First-principles data

trigonal Ba₂TiVS₆ (#164), under biaxial strain of +2% in the (0001) plane, other dimensions fixed by SevenNet-0 (machine-learned potential) => strain energy 4.742 meV per atom, direction-averaged in-plane stress σ_ip (positive for tension) 1.577 GPa
tetragonal VMoC₂ (#123), +1.5% (110) biaxial strain by PET-OMAD-S (machine-learned potential) => strain energy 8.713 meV per atom, direction-averaged in-plane stress σ_ip (positive for tension) 9.429 GPa
rhombohedral Hf₅Al₂C₃ (#166), +1.5% (0001) biaxial strain by PET-OMAD-S (machine-learned potential) => strain energy 6.562 meV per atom, direction-averaged in-plane stress σ_ip (positive for tension) 4.507 GPa
WMoCo6 (P-6m2), +1% biaxial strain in the (0001) plane by PET-OMat-S (machine-learned potential) => strain energy 3.479 meV per atom, direction-averaged in-plane stress σ_ip (positive for tension) 4.830 GPa
Mg7Ta (Fm-3m), +3% uniaxial strain along [001] by PBE => strain energy 2.225 meV per atom, uniaxial stress (tension positive) 1.252 GPa
18R-ZnS, +1.5% (0001) biaxial strain by Stillinger-Weber (force field) => strain energy 2.566 meV per atom, direction-averaged in-plane stress σ_ip (positive for tension) 1.379 GPa
Mg2CdZnO4 (P4/mmm), -2% uniaxial strain along [110] by PET-OMat-S (machine-learned potential) => strain energy 2.932 meV per atom, uniaxial stress (tension positive) -4.277 GPa
rhombohedral ordered BaS₀.₅Te₀.₅ (#166), -0.75% (0001) biaxial strain by PBEsol => strain energy 0.824 meV per atom, direction-averaged in-plane stress σ_ip (positive for tension) -0.440 GPa
orthorhombic Na₄Mg₂SeS₃ (#42), +4.5% strain applied along the [010] axis by PBEsol => strain energy 5.957 meV per atom, uniaxial stress (tension positive) 1.810 GPa
cubic TaCd₃ (#221), under biaxial strain of +1% in the (001) plane, other dimensions fixed by PET-OMat-S (machine-learned potential) => strain energy 2.667 meV per atom, direction-averaged in-plane stress σ_ip (positive for tension) 2.054 GPa
tetragonal BaLiAgGeSe₄ (#82), uniaxial strain ∥ [001]: +3%, transverse dimensions constant by r2SCAN => strain energy 3.088 meV per atom, uniaxial stress (tension positive) 1.201 GPa
W7Mo (P-4m2), +3% uniaxial strain along [110] by GFN1-xTB (tight binding) => strain energy 6.881 meV per atom, uniaxial stress (tension positive) 3.828 GPa
monoclinic Pt₇NiGe₂Si₆ (#6), -0.8% strain applied along the [100] axis by SevenNet-0 (machine-learned potential) => strain energy 0.264 meV per atom, uniaxial stress (tension positive) -0.673 GPa
dhcp Al, +3% (0001) biaxial strain by MEAM (force field) => strain energy 11.21 meV per atom, direction-averaged in-plane stress σ_ip (positive for tension) 3.351 GPa
tetragonal Ruddlesden-Popper Sr3Hf2O7 (I4/mmm), +2% uniaxial strain along [110] by SevenNet-l3i5 (machine-learned potential) => strain energy 3.382 meV per atom, uniaxial stress (tension positive) 3.627 GPa
quartz (SiO₂) (#154), under biaxial strain of -1.5% in the (0001) plane, other dimensions fixed by PBE => strain energy 2.077 meV per atom, direction-averaged in-plane stress σ_ip (positive for tension) -1.203 GPa
tetragonal MnFePd (#107), shear strain of +3.6% between the [001] and [100] directions by MACE-MPA-0 (machine-learned potential) => strain energy 5.029 meV per atom, shear stress component 3.239 GPa
orthorhombic ordered Hf₀.₂₅Zr₀.₇₅O₂ (#25), under biaxial strain of +2% in the (100) plane, other dimensions fixed by PET-OMat-S (machine-learned potential) => strain energy 9.503 meV per atom, direction-averaged in-plane stress σ_ip (positive for tension) 6.181 GPa
SnGe2SiO8 (Pmmm), -0.75% biaxial strain in the (001) plane by rigid-ion Morse (force field) => strain energy 2.378 meV per atom, direction-averaged in-plane stress σ_ip (positive for tension) -5.286 GPa
TiO2 (P6222), +2% biaxial strain in the (10-10) plane, other dimensions held by PET-OMat-S (machine-learned potential) => strain energy 8.331 meV per atom, direction-averaged in-plane stress σ_ip (positive for tension) 3.264 GPa
rhombohedral Li₂TaNbO₆ (#148), uniaxial strain ∥ [0001]: +1.5%, transverse dimensions constant by SevenNet-l3i5 (machine-learned potential) => strain energy 1.894 meV per atom, uniaxial stress (tension positive) 3.664 GPa
trigonal ordered Cd₀.₅Hg₀.₅S (#156), +0.8% (10-10) biaxial strain by LDA => strain energy 0.753 meV per atom, direction-averaged in-plane stress σ_ip (positive for tension) 0.612 GPa
tetragonal LaEuP₂O₈ (#119), -1% (110) biaxial strain by PET-OMat-S (machine-learned potential) => strain energy 1.291 meV per atom, direction-averaged in-plane stress σ_ip (positive for tension) -1.508 GPa
monoclinic PtNi₃Si₄ (#4), uniaxial strain ∥ [001]: +4.5%, transverse dimensions constant by MACE-MPA-0 (machine-learned potential) => strain energy 13.67 meV per atom, uniaxial stress (tension positive) 7.138 GPa
HfS₂, 2D sheet, +3% equibiaxial in-plane strain by r2SCAN => strain energy 19.42 meV per atom, mean normal membrane stress (tension positive) 2.787 N/m
Sn2MgO3 (P4/nmm), -2.25% biaxial strain in the (001) plane, other dimensions held by rev-vdW-DF2 => strain energy 13.28 meV per atom, direction-averaged in-plane stress σ_ip (positive for tension) -5.293 GPa
trigonal ordered MoSe₁.₅Te₀.₅ (#156), -1% strain applied along the [11-20] axis by PBE+D3(BJ) => strain energy 1.089 meV per atom, uniaxial stress (tension positive) -1.697 GPa
zinc-blende BP (F-43m), -1% uniaxial strain along [111] by PBEsol => strain energy 1.521 meV per atom, uniaxial stress (tension positive) -4.195 GPa
orthorhombic TaW (#65), -1.2% (001) biaxial strain by PET-OMat-S (machine-learned potential) => strain energy 4.699 meV per atom, direction-averaged in-plane stress σ_ip (positive for tension) -3.722 GPa
LiIr (P-6m2), +4.5% shear strain between [0001] and [11-20] by SevenNet-l3i5 (machine-learned potential) => strain energy 1.502 meV per atom, shear stress component 0.776 GPa
rhombohedral FeVO₃ (#161), +3% (0001) biaxial strain by r2SCAN (remark: doubtful) => strain energy 19.02 meV per atom
Mn2FeCo3Ni6 (Pmm2), +0.8% biaxial strain in the (001) plane by MACE-MPA-0 (machine-learned potential) => strain energy 1.151 meV per atom, direction-averaged in-plane stress σ_ip (positive for tension) 2.005 GPa